DFT results

PBEsol on HSE06 geometries run on m-HfO2, sulfur–vacancy complex (S_{O}–v_{Hf}), charge -1, spin 1/2, on the O site with 3 Hf at a mean 2.08 Å, about C1 symmetry, nucleus: Hf with 7 O at 1.98 to 2.24 Å, 3.82 Å from the atom with the most spin (remark: this charge is never the stable one) finished: net spin on the atom (in its Voronoi cell) = 0.013 electrons
HSE06 hybrid DFT run on diamond cubic Si (space group Fd-3m), arsenic–sulfur complex (As_{Si}–S_{Si}), charge 0, spin 1/2, about Cs symmetry, nucleus: Si with 4 Si at 2.36 to 2.37 Å, 5.87 Å from the atom with the most spin, mean of 2 alike (remark: the cell is far too small for this state) finished: net spin on the atom (in its Voronoi cell) = 0.010 electrons, net s spin on the atom (in its PAW sphere) = 0.002 electrons, net p spin on the atom (in its PAW sphere) = 0.001 electrons
DD-PBE0 on HSE06 geometries run on 4H-SiC (space group P63mc), Mg on Si's site next to Sc on Si's site, 4H polytype, charge 0, spin 3/2, on the hexagonal site of Si and the quasi-cubic site of Si, about Cs symmetry, nucleus: Si with 4 C at 1.82 to 1.88 Å, 3.95 Å from the atom with the most spin, mean of 2 alike (remark: the ground state is unsure) finished: net spin on the atom (in its Voronoi cell) = 0.007 electrons
r2SCAN on HSE06 geometries run on sapphire (Al2O3), lanthanum–oxygen complex (La_{Al}–O_{i}), charge +1, spin 1/2, about C1 symmetry, nucleus: La with 11 O at 2.12 to 3.04 Å, part of the defect, 2.56 Å from the atom with the most spin finished: net spin on the atom (in its Voronoi cell) = -0.003 electrons
PBEsol on HSE06 geometries run on low quartz (SiO2), sulfur–vacancy complex (S_{O}–v_{Si}), charge +1, spin 1/2, about C1 symmetry, nucleus: Si with 4 O at 1.58 to 1.82 Å, part of the defect, 5.61 Å from the atom with the most spin (remark: this charge is never the stable one) finished: net spin on the atom (in its Voronoi cell) = 0.000 electrons
DD-PBE0 on HSE06 geometries run on ZB GaAs, beryllium–vacancy complex (Be_{Ga}–v_{As}), charge -1, spin 1/2, about Cs symmetry, nucleus: Ga with 4 As at 2.45 to 2.46 Å, 4.13 Å from the atom with the most spin, mean of 2 alike (remark: this charge is never the stable one) finished: net spin on the atom (in its Voronoi cell) = 0.028 electrons
HSE06 hybrid DFT run on m-ZrO2, hafnium–titanium complex (Hf_{Zr}–Ti_{Zr}), charge -1, spin 1/2, about C1 symmetry, nucleus: Ti with 7 O at 2.03 to 2.34 Å, part of the defect and with the most spin finished: net spin on the atom (in its Voronoi cell) = 0.903 electrons, net s spin on the atom (in its PAW sphere) = 0.005 electrons, net p spin on the atom (in its PAW sphere) = 0.006 electrons, net d spin on the atom (in its PAW sphere) = 0.870 electrons
HSE06 hybrid DFT run on alpha-GaN, magnesium–fluorine complex (Mg_{Ga}–F_{i}), charge -1, spin 1/2, about Cs symmetry, nucleus: F with 1 Mg at 1.85 Å, part of the defect, 2.18 Å from the atom with the most spin finished: net spin on the atom (in its Voronoi cell) = 0.075 electrons, net s spin on the atom (in its PAW sphere) = 0.003 electrons, net p spin on the atom (in its PAW sphere) = 0.068 electrons
DD-PBE0 on HSE06 geometries run on sinoite (Si2N2O), chromium substitutional on silicon (Cr_{Si}), charge -2, spin 2, about C1 symmetry, nucleus: Si with 1 O at 1.63 Å and 3 N at 1.64 to 1.74 Å, 3.04 Å from the atom with the most spin finished: net spin on the atom (in its Voronoi cell) = 0.012 electrons
PBEsol on HSE06 geometries run on diamond-cubic Ge (space group Fd-3m), Al on Ge's site next to N on Ge's site, at the measured lattice, charge -1, spin 1/2, about Cs symmetry, nucleus: Ge with 4 Ge at 2.45 Å, 4.05 Å from the atom with the most spin, mean of 2 alike (remark: this charge is never the stable one) finished: net spin on the atom (in its Voronoi cell) = 0.032 electrons
r2SCAN on HSE06 geometries run on hexagonal La2O3 (space group P-3m1), antimony substitutional on lanthanum (Sb_{La}), charge -1, spin 1/2, about Cs symmetry, nucleus: La with 7 O at 2.36 to 2.79 Å, 3.48 Å from the atom with the most spin, mean of 2 alike (remark: this charge is never the stable one) finished: net spin on the atom (in its Voronoi cell) = 0.039 electrons
DD-PBE0 on HSE06 geometries run on rutile SnO2, scandium substitutional on tin (Sc_{Sn}), charge 0, spin 1/2, about Cs symmetry, nucleus: Sn with 6 O at 2.06 to 2.08 Å, 4.8 Å from the atom with the most spin, mean of 2 alike finished: net spin on the atom (in its Voronoi cell) = 0.000 electrons
HSE06 hybrid DFT run on zinc-blende GaP, silicon–vacancy complex (Si_{Ga}–v_{P}), charge +1, spin 1/2, about Cs symmetry, nucleus: P with 4 Ga at 2.35 to 2.38 Å, 5.89 Å from the atom with the most spin, mean of 2 alike (remark: this charge is never the stable one) finished: net spin on the atom (in its Voronoi cell) = 0.042 electrons, net s spin on the atom (in its PAW sphere) = 0.004 electrons, net p spin on the atom (in its PAW sphere) = 0.022 electrons, net d spin on the atom (in its PAW sphere) = 0.001 electrons
PBEsol on HSE06 geometries run on β-Ga2O3 (space group C2/m), Fe on Ga's site next to Sn on Ga's site, charge +1, spin 5/2, on the Ga site with 6 O at a mean 2.00 Å and the Ga site with 6 O at a mean 2.00 Å, about C1 symmetry, nucleus: Sn with 6 O at 2.01 to 2.10 Å, part of the defect, 3.19 Å from the atom with the most spin finished: net spin on the atom (in its Voronoi cell) = 0.001 electrons
DD-PBE0 on HSE06 geometries run on C-type Y2O3, tin substitutional on yttrium (Sn_{Y}), charge -2, spin 1/2, on the Y site with 6 O at a mean 2.28 Å, about C3 symmetry, nucleus: Sn with 3 O at 2.39 to 2.40 Å, part of the defect and with the most spin (remark: this charge is never the stable one) finished: net spin on the atom (in its Voronoi cell) = 0.428 electrons
r2SCAN on HSE06 geometries run on HfZrO4 (space group Pc), Y on Hf's site, polar orthorhombic phase, Hf and Zr in alternate (001) planes, charge 0, spin 1/2, about C1 symmetry, nucleus: Hf with 7 O at 2.09 to 2.21 Å, 2.13 Å from the atom with the most spin (remark: a lower, rearranged state exists; the defect's images may have set the spin's place) finished: net spin on the atom (in its Voronoi cell) = -0.010 electrons
r2SCAN on HSE06 geometries run on diamond (C), technetium on a lattice site (Tc_{C}), charge 0, spin 1/2, about D2d symmetry, nucleus: Tc with 12 C at 1.83 to 2.59 Å, part of the defect and with the most spin finished: net spin on the atom (in its Voronoi cell) = 0.763 electrons
PBEsol on HSE06 geometries run on wurtzite AlN (space group P63mc), Sc on Al's site next to Zr on Al's site, charge 0, spin 1/2, about C1 symmetry, nucleus: Zr with 4 N at 2.04 to 2.12 Å, part of the defect and with the most spin finished: net spin on the atom (in its Voronoi cell) = 0.295 electrons